InGaZnO₄ quenched into the amorphous state at 3 K ps⁻¹, O atom (neighbours Ga at 1.83 Å (which has 4 O), Ga at 1.87 Å (3 O), In at 2.19 Å (5 O); 3.03 Å from the defect) at an O vacancy (charge +1; the missing O was bonded to 1 In, 1 Ga and 1 Zn; nearest metals Ga at 1.9 Å, In at 2.1 Å, Zn at 2.2 Å, Ga at 3.6 Å and Ga at 3.7 Å)
functional: r2SCAN meta-GGA
remark: a learned potential made the glass; this form is never the stable one in HSE06
s-projected atomic spin population (PAW sphere): 0.006 electrons
l = 1 projected spin population in the atom's PAW augmentation sphere: 0.047 electrons

Ga-Zn-O in the amorphous phase (Ga:Zn at. ratio 1:1), O atom (neighbours Ga at 1.94 Å (which has 5 O), Ga at 1.97 Å (4 O), Ga at 2.13 Å (5 O), Zn at 2.28 Å (4 O); 1.9 Å from the defect) at an O vacancy (charge +1; the missing O was bonded to 1 Ga and 3 Zn; nearest metals Zn at 1.9 Å, Zn at 2.0 Å, Zn at 2.1 Å, Ga at 2.1 Å and Ga at 3.2 Å)
functional: HSE06 on r2SCAN geometries
remark: a learned potential made the glass; this form is never the stable one in HSE06
s-projected atomic spin population (PAW sphere): 0.010 electrons
l = 1 projected spin population in the atom's PAW augmentation sphere: 0.048 electrons

Ga-Zn-O in the amorphous phase (Ga:Zn at. ratio 5:1), O atom (neighbours Ga at 1.83 Å (which has 4 O), Ga at 1.87 Å (4 O), Zn at 2.01 Å (4 O); H at 2.13 Å; 2.13 Å from the defect) at interstitial H (charge 0; as H on metal; nearest metals Zn at 1.9 Å, Ga at 1.9 Å, Ga at 2.2 Å, Ga at 2.9 Å and Zn at 2.9 Å)
functional: HSE06 on r2SCAN geometries
remark: a learned potential made the glass; this form is never the stable one in HSE06
s-projected atomic spin population (PAW sphere): 0.006 electrons
l = 1 projected spin population in the atom's PAW augmentation sphere: 0.096 electrons

amorphous oxide with a metal composition of In:Ga:Zn = 1:1:2, In atom (neighbours O at 2.08, 2.09, 2.14, 2.22 and 2.23 Å; nearest metal Zn at 3.04 Å; 4.62 Å from the defect) at an O vacancy holding two H (charge +1; as H2; the missing O was bonded to 2 In and 2 Zn; nearest metals In at 2.1 Å, Zn at 2.3 Å, In at 2.6 Å, Zn at 3.0 Å and Ga at 3.4 Å)
functional: r2SCAN meta-GGA
remark: a learned potential made the glass; it may ionize in a larger cell; this form is never the stable one in HSE06
s-projected atomic spin population (PAW sphere): 0.004 electrons
l = 1 projected spin population in the atom's PAW augmentation sphere: 0.000 electrons
atomic d spin population ρ_d within the PAW radius: 0.000 electrons

amorphous oxide with a metal composition of In:Ga:Zn = 1:3:6, Zn atom (neighbours O at 1.89 and 1.90 Å; H at 1.73 Å; nearest metal Zn at 2.83 Å; 1.73 Å from the defect) with the most spin in its sphere at an O vacancy holding one H (charge 0; as H on metal; the missing O was bonded to 1 Ga and 3 Zn; nearest metals Zn at 1.8 Å, Ga at 1.9 Å, Zn at 2.2 Å, Zn at 2.7 Å and Zn at 3.5 Å)
functional: LAK on r2SCAN geometries
remark: a learned potential made the glass; it may ionize in a larger cell; this form is never the stable one in HSE06
s-projected atomic spin population (PAW sphere): 0.061 electrons
l = 1 projected spin population in the atom's PAW augmentation sphere: 0.065 electrons
atomic d spin population ρ_d within the PAW radius: -0.002 electrons

amorphous In-Ga-Zn oxide (In:Ga:Zn = 4:1:1), In atom (neighbours O at 2.01, 2.12, 2.16, 2.16 and 2.21 Å; nearest metal In at 3.08 Å; 3.91 Å from the defect) at an O vacancy (charge +1; the missing O was bonded to 3 In and 1 Zn; nearest metals In at 2.2 Å, In at 2.3 Å, Zn at 2.6 Å, In at 2.6 Å and Ga at 3.3 Å)
functional: r2SCAN meta-GGA
remark: a learned potential made the glass; it may ionize in a larger cell; this form is never the stable one in HSE06
s-projected atomic spin population (PAW sphere): 0.007 electrons
l = 1 projected spin population in the atom's PAW augmentation sphere: 0.001 electrons
atomic d spin population ρ_d within the PAW radius: 0.001 electrons

amorphous oxide with a metal composition of In:Ga:Zn = 3:1:2, O atom (neighbours Ga at 1.86 Å (which has 4 O), Zn at 2.00 Å (4 O), In at 2.23 Å (5 O); H at 2.20 Å; 2.2 Å from the defect) at interstitial H (charge 0; as H on metal; nearest metals Zn at 1.7 Å, Zn at 1.9 Å, In at 2.7 Å, Ga at 3.1 Å and In at 3.3 Å)
functional: HSE06 on r2SCAN geometries
remark: a learned potential made the glass; the structure isn't a minimum in HSE06; this form is never the stable one in HSE06
s-projected atomic spin population (PAW sphere): 0.010 electrons
l = 1 projected spin population in the atom's PAW augmentation sphere: 0.176 electrons

amorphous oxide with a metal composition of In:Ga:Zn = 2:1:3, Zn atom (neighbours O at 1.92, 1.98, 2.01 and 2.04 Å; H at 1.70 Å; nearest metal Ga at 3.03 Å; 1.7 Å from the defect) at interstitial H (charge 0; as H on metal; nearest metals Zn at 1.7 Å, In at 2.0 Å, Zn at 2.8 Å, Zn at 2.9 Å and Zn at 3.0 Å)
functional: LAK on r2SCAN geometries
remark: a learned potential made the glass; the structure isn't a minimum in HSE06; this form is never the stable one in HSE06
s-projected atomic spin population (PAW sphere): -0.014 electrons
l = 1 projected spin population in the atom's PAW augmentation sphere: -0.009 electrons
atomic d spin population ρ_d within the PAW radius: 0.090 electrons

amorphous oxide with a metal composition of In:Ga:Zn = 5:1:3, O atom (neighbours Ga at 1.86 Å (which has 4 O), Zn at 1.97 Å (4 O), In at 2.19 Å (5 O), In at 2.35 Å (6 O); 3.06 Å from the defect) at an O vacancy holding one H (charge 0; as H on metal; the missing O was bonded to 2 In, 1 Ga and 1 Zn; nearest metals In at 2.0 Å, In at 2.0 Å, In at 2.6 Å, In at 3.3 Å and Ga at 3.5 Å)
functional: r2SCAN meta-GGA
remark: a learned potential made the glass; the structure isn't a minimum in HSE06; it may ionize in a larger cell; this form is never the stable one in HSE06
s-projected atomic spin population (PAW sphere): 0.005 electrons
l = 1 projected spin population in the atom's PAW augmentation sphere: 0.039 electrons

Ga-Zn-O in the amorphous phase (Ga:Zn at. ratio 2:1), Zn atom (neighbours O at 1.93, 1.98, 2.04 and 2.09 Å; nearest metal Ga at 2.81 Å; 4.63 Å from the defect) at an O vacancy (charge +1; the missing O was bonded to 2 Ga and 1 Zn; nearest metals Ga at 1.9 Å, Zn at 2.3 Å, Ga at 2.4 Å, Ga at 2.9 Å and Ga at 3.3 Å)
functional: r2SCAN meta-GGA
remark: a learned potential made the glass; this form is never the stable one in HSE06
s-projected atomic spin population (PAW sphere): 0.002 electrons
l = 1 projected spin population in the atom's PAW augmentation sphere: 0.000 electrons
atomic d spin population ρ_d within the PAW radius: 0.003 electrons

amorphous oxide with a metal composition of In:Ga:Zn = 1:1:4, O atom (neighbours Ga at 1.82 Å (which has 3 O), In at 2.07 Å (5 O), Zn at 2.11 Å (4 O); 4.0 Å from the defect) at an O vacancy holding one H (charge 0; as H on metal; the missing O was bonded to 2 Ga and 2 Zn; nearest metals Zn at 1.4 Å, Ga at 1.9 Å, Ga at 2.3 Å, Zn at 2.6 Å and Zn at 3.0 Å)
functional: HSE06 on r2SCAN geometries
remark: a learned potential made the glass; this form is never the stable one in HSE06
s-projected atomic spin population (PAW sphere): 0.005 electrons
l = 1 projected spin population in the atom's PAW augmentation sphere: 0.114 electrons

amorphous Ga2O3, O atom (neighbours Ga at 1.86 Å (which has 5 O), Ga at 1.86 Å (5 O), Ga at 1.90 Å (5 O); H at 2.23 Å; 2.23 Å from the defect) at interstitial H (charge 0; as unbonded H; nearest metals Ga at 2.4 Å, Ga at 2.7 Å, Ga at 2.8 Å, Ga at 2.9 Å and Ga at 3.0 Å)
functional: LAK on r2SCAN geometries
remark: a learned potential made the glass; this form is never the stable one in HSE06
s-projected atomic spin population (PAW sphere): 0.006 electrons
l = 1 projected spin population in the atom's PAW augmentation sphere: 0.060 electrons